[DFT-HSE06] Si vacancy (V_Si) near the Al2O3/4H-SiC(0001) interface, 4.0 Å deep in 4H-SiC from interface 2, Al2O3 on the (000-1) C face, 4-fold C-coordinated site (remark: one site in one model; the defect moves or rebonds away from this site; involves a charge that breaks a bond of the interface's own): net spin magnetic moment in charge state -2 = 0.00 μ_B, d_min(C–C) across the vacancy, q = -2 = 1.49 Å
[TASK on r2SCAN geometries] Ta-substituted α-Ga2O3 (R-3c) ([Ta] = 2.6×10²¹ cm⁻³, 6.25% of Ga sites), neutral dopants in a periodic supercell, undoped r2SCAN lattice parameters, without SOC (remark: the same calculation in HSE06 missed its lab check; dopant states pin the Fermi level, so the carrier count is an estimate): calculated doped-minus-undoped band gap difference using the host-like band edges = 0.245 eV
[rev-vdW-DF2] reaction Ru(Me-amd)2(CO)2* → Ru(Me-amd)(CO)2* + Me-amd* on Ru(10-15) precovered with 5.9 CO per nm², 1.69 nm² cell, Me-amd: N,N'-dimethylacetamidinate (remark: this method missed its lab check on clean surfaces' barriers; any barrier to entering the layer is left out): apparent activation energy relative to the gas-phase reactant = -4.93 eV
[DFT-r2SCAN] interstitial germanium close to the interface of a HfO2/SiO2 bilayer on (001)-oriented Si0.75Ge0.25 biaxially strained to the Si lattice constant, 0.3 Å into the Si0.75Ge0.25 from interface 4, the lower (001) face of Si0.75Ge0.25 against SiO2, bonded to 3 Ge + 2 Si at charge +2, bonded to 1 Ge + 1 H + 1 Si at charge -1, Fermi level at the VBM of Si0.75Ge0.25, against Ge (remark: one site in one model; the defect moves or rebonds away from this site; not checked against measurements): defect formation energy E_f for q = 0 = 2.00 eV, defect formation energy E_f for q = -1 = 3.10 eV
[PBEsol on r2SCAN geometries] Mo2C (Pbcn), Be migration by the vacancy mechanism, on Mo's site, paired with a vacancy of Mo, axes a < c < b (remark: the same calculation in r2SCAN missed its lab check): activation energy for diffusion with a frozen-in vacancy concentration = 2.18 eV
[r2SCAN+rVV10] centrosymmetric orthorhombic (Pbcn) Hf0.75Zr0.25O2 with Sc dopants on 6.25% of the metal sites and dopant-compensating vacancies on 1.56% of the O sites, cell and ions relaxed to zero stress, single Hf23Zr7Sc2O63 SQS cell: effective coordination number (ECN) of O = 2.9, d_mean(O), bond length = 2.082 Å
[r2SCAN+rVV10] Si0.5Ge0.5(100)-(2×1), with one H on each dimer atom, etch step (*Ge)(*Si)(*SiH)GeF + HF(g) → (*Ge)(*SiH)GeF2 + *SiH (HF breaking the Ge-Si back bond), at the Ge that starts bonded to F at 1.77, Si at 2.40, Si at 2.46 and Ge at 2.44 Å, whose 2.40 Å bond breaks, 1.22 nm² cell (remark: not checked against measurements; one random arrangement of the alloy): energy of adsorption before reaction (negative = favourable) = -0.57 eV, reaction energy ΔEr (product relative to isolated reactants) = -0.15 eV
[RPBE on r2SCAN geometries] cubic NiAl (Pm-3m), Co substituting for Ni at the (110) antiphase boundary, 1/2[1-11] shift, after a sideways translation away from the ideal geometry (remark: not checked against measurements; this method finds another magnetic state): E_seg at the site nearest the fault plane, negative for binding = 0.098 eV, segregation energy on the site near the fault that is lowest in r2SCAN but not in this method, negative if bound = 0.006 eV
[rev-vdW-DF2] TaI5* → TaI4* + I* on the Al-terminated Al3Ta(110) surface with 5.0 C2H5/nm² preadsorbed, periodic surface cell of 1.4 square nanometres (remark: this method missed its lab check on clean surfaces' barriers; the layer rearranges into a higher form than its reference, and a lower one may exist; any barrier to entering the layer is left out): apparent activation energy relative to the gas-phase reactant = -0.28 eV
[CCSD(T)//ωB97X-D3(BJ)] gas-phase dissociative electron attachment e⁻ + GeMe3(NMe2) → GeMe2(NMe2)⁻ + CH3 (remark: not checked against measurements): thermodynamic threshold energy at 0 K = 2.00 eV
[DFT-r2SCAN] CH3-functionalized amorphous SiO2 (4.1 Si-CH3 per nm²), one impact of a neutral 25 eV Xe atom, along the surface normal, aiming point 0.1 Å from the uppermost Si atom, trajectory missing H 1.7 Å above the top by 1.28 Å and C 0.8 Å above the top by 1.40 Å, 0 K slab (remark: not checked against measurements; one trajectory, not a mean; a learned potential made the glass; too near zero to tell its sign): net energy change of the relaxed slab plus any departed species at rest, relative to the pristine slab and the free projectile = -0.07 eV
[PBEsol on r2SCAN geometries] Hf substituting for Ta in amorphous Ta40W35Si25, mean of the per-site values (remark: not checked against measurements; a learned potential made the glass; only 2 sites gave a value): E_sub (vs. bulk Hf and bulk Ta) = -0.10 eV